| compound | symmetry | case | theory | 1D u$_{rms}$(K) at 298 K (r2SCAN) [Å] |
|---|---|---|---|---|
| AgKS | P6$_3$/mmc, hexagonal | element: K | r2SCAN, harmonic | 0.138 |